r²SCAN run on Cu2GeSiAs4 [I-4] finished: reflectivity for light of wavelength 450 nm = 31 %, reflectivity for light of wavelength 550 nm = 25 %, reflectivity for light of wavelength 633 nm = 24 %, reflectivity for light of wavelength 650 nm = 24 %
r²SCAN run on tetragonal Ca-Zn-Al compound CaZnAl₃ [I4mm] finished: average volume of calcium atoms by Bader partitioning = 14.5 Å^3, average volume of zinc atoms by Bader partitioning = 27.6 Å^3, average volume of aluminum atoms by Bader partitioning = 18.8 Å^3
r²SCAN run on tetragonal Fe-Rh-Pt compound FeRh₉Pt₂ [P4/mmm] finished: Vzz at the Fe nucleus = -0.95 ×10²¹ V/m², (Vxx − Vyy)/Vzz at the Fe site = 0.00
r2SCAN with spin–orbit coupling run on triclinic gallium selenide GaSe₂ [P-1] finished: VB spin splitting = 0.00 meV, valence-band linear Rashba/Dresselhaus spin-splitting coefficient = 0.00 eV Å, conduction-band spin splitting Δc = 0.00 meV, spin-splitting coefficient αCB = 0.00 eV Å
r²SCAN run on Ta3W [Immm] finished: resistivity × MFP, worst axis = 9.90 ×10⁻¹⁶ Ω m²
r²SCAN run on monoclinic Ag₂SbPS₄ [Cm] finished: atomic volume = 23.3 Å3/atom
r2SCAN+U run on monoclinic lithium mercury nickel fluoride Li₂HgNiF₆ [P2₁/c] finished: minimum lithium–fluorine bond distance d_min = 1.86 angstrom, minimum nickel–fluorine bond distance d_min = 1.98 angstrom, minimum mercury–fluorine bond distance d_min = 2.16 angstrom
r2SCAN+rVV10 run on monoclinic cesium calcium uranium sulfide Cs₃Ca₂US₆ [C2/m] finished: U spin moment magnitude (with SOC) = 1.10 Bohr magnetons, spin contribution to the total magnetic moment with SOC = 0.93 μB per formula unit
r²SCAN run on cubic Ti-V-Mo compound TiV₄Mo [F-43m] finished: reflectivity for light of wavelength 450 nm = 56 %, reflectivity for light of wavelength 550 nm = 66 %, reflectivity for light of wavelength 633 nm = 66 %, reflectivity for light of wavelength 650 nm = 66 %
r²SCAN run on orthorhombic Mn-Ru compound Mn₂Ru [Cmcm] finished: minimum manganese–ruthenium bond distance d_min = 2.55 angstrom, smallest manganese–manganese separation d_min = 2.60 angstrom
r²SCAN run on Zr3Zn [Pmma] finished: bare plasma frequency ωpl = 2.87 eV, √⟨v_F²⟩ = 3.06 ×10⁵ m/s, interconnect figure of merit ρλ = 20.0 ×10⁻¹⁶ Ω m², lowest free-carrier plasma energy = 1.87 eV, Drude plasma energy (maximum over directions) = 3.34 eV, resistivity scaling figure of merit ρλ for the best axis = 15.3 ×10⁻¹⁶ Ω m²
r²SCAN run on PuIr3B2 [P6/mmm] finished: C11 = 436 GPa, C12 = 164 GPa, C13 = 165 GPa, C33 = 501 GPa, C44 = 150 GPa
r2SCAN+rVV10 run on cubic cesium protactinium selenide CsPaSe₃ [Pm-3m] finished: energy above the convex hull = 0.0 meV per atom, cohesive energy = 4.79 eV per atom, crystallographic density Dx = 6.01 g/cm³, spin-orbit-corrected formation energy per atom = -1.650 eV per atom
r2SCAN+rVV10 run on orthorhombic cesium iron uranium selenide CsFeUSe₃ [Cmcm] finished: average volume of cesium atoms by Bader partitioning = 37.1 Å^3, average volume of iron atoms by Bader partitioning = 14.3 Å^3, average volume of uranium atoms by Bader partitioning = 20.7 Å^3, average volume of selenium atoms by Bader partitioning = 34.5 Å^3
r²SCAN run on cubic Sc-Pd-Bi compound Sc₁₂Pd₆Bi [Im-3] finished: absorptive part of the interband relative permittivity at 0.5 eV = 40, absorptive part of the interband relative permittivity at 0.75 eV = 54, absorptive part of the interband relative permittivity at 1 eV = 43, absorptive part of the interband relative permittivity at 1.25 eV = 33, absorptive part of the interband relative permittivity at 1.5 eV = 22, absorptive part of the interband relative permittivity at 2 eV = 18
r²SCAN run on orthorhombic Mg-Pd compound MgPd₃ [Pmmn] finished: atomic volume = 15.3 Å3/atom
r²SCAN run on LuPd2Si2 [I4/mmm] finished: L* = 78, a* value = 3, b* = 10, metric chroma C*ab = 11
r2SCAN+rVV10 run on orthorhombic lanthanum cobalt bismuth antimonide La₄CoBiSb [Cmcm] finished: 400–700 nm absorption cross section per volume of a sphere in water in the small-particle limit = 13 μm²/μm³, 700–1350 nm absorption cross section per volume of a sphere in water in the small-particle limit = 7.2 μm²/μm³
r²SCAN run on tetragonal Rh-Pd-Ga-Al compound RhPdGaAl [P4mm] finished: orbital-resolved DOS at EF for Rh 4d (eV⁻¹ per Rh atom) = 0.48, orbital-resolved DOS at EF for Pd 4d (eV⁻¹ per Pd atom) = 0.21, orbital-resolved DOS at EF for Ga 4s (eV⁻¹ per Ga atom) = 0.030, orbital-resolved DOS at EF for Ga 4p (eV⁻¹ per Ga atom) = 0.24, orbital-resolved DOS at EF for Al 3p (eV⁻¹ per Al atom) = 0.20
r²SCAN run on rhombohedral Ti-Rh-Cu compound Ti₃Rh₄Cu [R-3m] finished: wavelength of the reflectance dip = 660 nm, reflectance at the dip = 48 %
r²SCAN run on hexagonal burnt lime [P6₃/mmc] finished: in-plane (ab) hole effective mass = 3.0 m0, m*h,∥c = 0.53 m0
r2SCAN+rVV10 run on monoclinic rubidium sodium magnesium bromide RbNaMgBr₄ [P2₁/m] finished: average QTAIM charge of Rb = 0.86 e, average QTAIM charge of Na = 0.89 e, average QTAIM charge of Mg = 1.68 e, average QTAIM charge of Br = -0.86 e
r²SCAN run on orthorhombic scandium palladium silicide Sc₂Pd₂Si₃ [Cmcm] finished: real part of the dielectric function at 633 nm = 3.5, imaginary part of the dielectric constant at a wavelength of 633 nm = 21
r²SCAN run on tetragonal Zr-Pd-In compound Zr₂PdIn [P4/mmm] finished: bulk modulus = 116 GPa